Simulation summary

Q: What does HSE06 hybrid DFT give for interstitial molybdenum in wurtzite GaN (spin magnetic moments of 2 and 3 μB in charge states +4 and +3, respectively, metastable in charge state +4) (remark: such energies were too low in their lab check)?
A: The Eem^vert (e⁻ capture, initial q = +4) is 1.98 eV and the vertical optical transition energy for hole ionization at q = +4 is 1.24 eV.

Q: What does HSE06-D3(BJ)//r2SCAN+rVV10 give for the reaction O-H* + HfCl4 → O-HfCl3* + HCl at a full inhibitor layer of aniline (bound by aniline → C6H6N* + H*; 1.4 per nm²) on dried amorphous SiO2, with strained, exposed Si and 1.4 free OH per nm² (1.45 nm² cell) (remark: not checked against measurements; one patch of a glass that a learned potential made; the slab has a lower form)?
A: The apparent barrier (transition state vs. separated reactants) is -0.66 eV, the activation energy from the adsorbed state is 0.65 eV, the change in transition-state energy on inhibition, inhibited minus uninhibited, most favourable site on each surface is -0.25 eV, the energy change of reaction from isolated reactants to adsorbed products is -1.15 eV and the energy of the separated products relative to the separated reactants is -0.67 eV.

Q: What does B2GP-PLYP-D3(BJ)//ωB97X-D3(BJ) give for the gas-phase dissociative ionization e⁻ + ClOF → ClO⁺ + F + 2 e⁻ (remark: not checked against measurements)?
A: The thermochemical reaction threshold ΔE(0 K) is 12.25 eV.

Task: estimate the r2SCAN meta-GGA result for a Ga atom (bonded to 4 O; 3.90 Å from the defect) at an O vacancy (charge +2; the missing O was bonded to 1 In and 2 Zn; nearest metals In at 2.2 Å, Zn at 2.4 Å, Zn at 2.5 Å, Ga at 2.7 Å and Ga at 2.8 Å) in amorphous InGaZnO4 (remark: not checked against measurements; a learned potential made the glass; without the cell's charged background, about 0.2 eV higher per unit of positive charge; with the core hole its sign may differ).
Answer: initial-state ΔBE(Ga 1s) vs. the Ga mean in the defect-free film 0.50 eV and initial-state Ga 1s core-level shift (CLS) from the same atom's binding energy in the pristine structure 0.11 eV

Task: estimate the r2SCAN meta-GGA result for B trapped at a vacancy of Si in NiSi (space group Pnma) (B next to 6 Ni and 2 Si) (remark: not checked against measurements).
Answer: ZPE-uncorrected E_bind(B_i–vacancy) with attraction taken as positive 2.45 eV and E_bind(B_i–vacancy) incl. ZPE (attraction positive) 2.47 eV

Task: estimate the transition-state theory on r2SCAN-D4//PBE0-D3(BJ) result for the gas-phase reaction Zr(OiPr)4 + HF → ZrF(OiPr)3 + iPrOH (remark: not checked against measurements; the saddle lies below the separated products; the reactants first form a complex; the barrier from the reactants' complex may be much higher; at the collision or kT/h limit).
Answer: log10 of the reaction frequency per molecule (s⁻¹) in 100 Pa of co-reactant at 200 °C 6.9

Task: estimate the transition-state theory with Eckart tunneling on PW6B95-D3(BJ)//ωB97X-D3(BJ) result for the gas-phase reaction Hf(CH3O)3Cp + SiF(OH)(OSiH3)2 → Hf(OSiF(OSiH3)2)(CH3O)3 + CpH (second reactant: a molecular model of a silanol beside a fluoride; surface modeled: silica) (remark: not checked against measurements).
Answer: log₁₀[k∞(100 °C)/(cm³ molec⁻¹ s⁻¹)] -21.8, log₁₀[k∞(200 °C)/(cm³ molec⁻¹ s⁻¹)] -21.2, log₁₀[k∞(300 °C)/(cm³ molec⁻¹ s⁻¹)] -20.7 and log₁₀[k∞(400 °C)/(cm³ molec⁻¹ s⁻¹)] -20.3

Task: estimate the r2SCAN+rVV10 result for monoclinic (P21/c) HfO2 where La and Al occupy 3.12% and 3.12% of the cation sites and compensating vacancies occupy 1.56% of the O sites (fully relaxed Hf30LaAlO63 supercell, one special quasi-random structure).
Answer: tr(ε^S)/3 (static, relative) 18.0, smallest eigenvalue of the static εr tensor at zero strain change 15.1, intermediate principal static dielectric constant at constant strain 19.1 and highest principal static relative permittivity at constant strain 19.8

Q: What does optB86b-vdW give for a bilayer of GaSe-type Ga2SSe (Se-Ga-Ga-S from the bottom) on H-MoTe2 midway between AbA BaaB and AbA CbbC stacking (bottom-up stacking notation, uppercase anions, strained into a commensurate 1×1 cell) (remark: not checked against measurements)?
A: The Δφ (electrostatic potential in vacuum, above minus below) is -220.1 mV.

Q: What does LAK on r2SCAN geometries give for InGaZnO4 (R3m) containing 3.1×10²¹ cm⁻³ of Zr_Zn defects (25% of Zn sites) (crystalline, separate Ga and Zn layers, periodic dopants (q = 0), undoped r2SCAN cell, w/o SOC) (remark: the same calculation in HSE06 missed its lab check)?
A: The calculated change in Eg on adding as many electrons to the undoped host in jellium is 0.035 eV, the upward shift of the absorption onset energy (pristine host, same electron density, uniform neutralising background) is 2.733 eV, the m*_opt (undoped host + jellium, same electron concentration) is 0.771 m0 and the bare plasma energy of the jellium-doped host at the same electron density is 3.31 eV.

Task: estimate the DD-PBE0 on r2SCAN geometries result for an extra Ru atom in porous organosilicate glass (SiCOH) with two methyl groups to three Si (mean over cells' lowest sites) (remark: not checked against measurements; the glass is a bond-switching model).
Answer: (+/2+) thermodynamic transition level above the valence band edge 3.44 eV, (0/+) thermodynamic transition level above the valence band edge 6.89 eV and (−/0) thermodynamic transition level above the valence band edge 7.48 eV

Q: What does ωB97M-V/C-PCM//B3LYP-D4 give for the GeH2(GeH3)-GeH3 + HO2⁻ reaction (aqueous Ge-Ge oxidation, cluster model of Ge) (3 extra explicit waters, c(etchant) = 1 mol/L, oxidation in one step) (remark: this method missed its lab check; the change with temperature is unreliable; probably too high, as this functional overestimates saddles with a long O-O bond; ωB97M-V's barriers for Ge and SiGe are far above those from measured etch rates)?
A: The lg(k/s⁻¹) per bond from Eyring theory at 80 °C and c(etchant) = 1 mol/L is -5.3.

Q: What does B3LYP-D4/C-PCM with no outer waters give for the [NbOCl2(OH)3]²⁻ anion in water (distorted coordination octahedron, total spin 0)?
A: The maximum harmonic vibrational wavenumber is 3782 cm-1.

Q: What does rev-vdW-DF2 give for Ir(211) with adsorbed P2 (remark: a pose with a barely broken bond is lower; some starts fell apart, so it may be short-lived)?
A: The shortest P–Ir bond length between adsorbate and surface is 2.29 Å and the d_P–P of the adsorbed species is 2.44 Å.

Q: What does DD-PBE0 + transition-state theory with r2SCAN prefactors give for interstitial H in amorphous In-Ga-O with an In/Ga atomic ratio of 1/1 (remark: a learned potential made the glass; the activation energy is too high, to judge by measurements)?
A: The sample-to-sample σ of the diffusion activation energy Ea(D), charge +1, temperature range 100–400 °C is 0.12 eV.

Task: estimate the r2SCAN meta-GGA result for a vacancy on N's site in BN (space group F-43m) (charge +3) (remark: a lower structure may have been missed; this charge state may not be the stable one).
Answer: boron–vacancy separation for the 4 closest boron atoms 1.92 Å

Task: estimate the DFT-LDA result for a (111) superlattice of perovskite SrTiO3 and SrHfO3 (1 and 3 cation planes in turn, stress-free, space group P21/c, pseudocubic axes a ≤ b ≤ c, single domain at 0 K and fixed strain) (remark: not checked against measurements; omits the quantum motion that keeps real SrTiO3 non-polar).
Answer: average static dielectric constant 39.8, static dielectric constant perpendicular to the layers 36.7, εs along a 41.1, static permittivity in the b direction 39.2 and static εr along c 39.2

Q: What does transition-state theory on ωB97M(2)//PBE0-D3(BJ) give for the gas-phase reaction Si3H8 + H2O → SiH2(SiH3)(OH) + SiH4 (remark: not checked against measurements; the barrier from the reactants' complex may be much higher)?
A: The log10 of the reaction frequency per molecule (s⁻¹) in 100 Pa of co-reactant at 200 °C is -16.0, the log10 of the reaction frequency per molecule (s⁻¹) in 100 Pa of co-reactant at 300 °C is -12.7 and the log10 of the reaction frequency per molecule (s⁻¹) in 100 Pa of co-reactant at 400 °C is -10.3.

Task: estimate the RPBE result for the Σ59 (553)[1-10] symmetric tilt grain boundary in fluorite CoSi2 (remark: not checked against measurements; may include another fault beside the boundary; a lower structure may exist; may depend on the cell's size).
Answer: separation energy 2.10 J/m2

Task: estimate the transition-state theory on RPBE with r2SCAN+rVV10's prefactor result for a Mo monomer on bare TaC(100) (remark: the same calculation in r2SCAN+rVV10 missed its lab check on barriers).
Answer: hopping rate per path in the easiest direction at 25 °C 1.2e+08 s⁻¹, hopping rate per path in the easiest direction at 100 °C 7.7e+08 s⁻¹, hopping rate per path in the easiest direction at 250 °C 6.6e+09 s⁻¹ and hopping rate per path in the easiest direction at 400 °C 2.2e+10 s⁻¹

Task: estimate the rev-vdW-DF2 result for the reaction CH2CHCHCH* → CHCHCHCH* + H* on Si-terminated tetragonal MoSi2(112) (remark: not checked against measurements).
Answer: ΔrE for separately adsorbed species 0.34 eV

Task: estimate the ωB97M-V//ωB97X-D3(BJ) result for the gas-phase dissociative electron attachment e⁻ + MoOCl(OiPr) → MoO(OiPr)⁻ + Cl (remark: not checked against measurements).
Answer: thermochemical reaction threshold ΔE(0 K) 3.32 eV

Task: estimate the ωB97M-V//r2SCAN+rVV10 result for the reaction O-H* + Hf(NEtMe)4 → O-Hf(NEtMe)3* + HNEtMe (Hf(NEtMe)4 = tetrakis(ethylmethylamido)hafnium) at a full inhibitor layer of acetylacetone (enol) (bound by Hacac + OH* → C5H7O2* + H2O; 3.3 per nm²) on a-HfO2 with an OH site density of 6.7 sites/nm² (supercell area of 1.19 nm²) (remark: not checked against measurements; a surface atom is drawn up, over an unknown barrier; an unconfirmed saddle; one patch of a glass that a learned potential made).
Answer: apparent barrier (transition state vs. separated reactants) 1.07 eV and change in transition-state energy on inhibition, inhibited minus uninhibited, most favourable site on each surface 3.32 eV

Task: estimate the HSE06 hybrid DFT result for sulfur at the oxygen position in tetragonal ZrO2 (space group P4_2/nmc, #137) (remark: a further charge may be stable).
Answer: highest thermodynamically stable charge state 6 e and q_min (lowest stable charge state) 0.00 e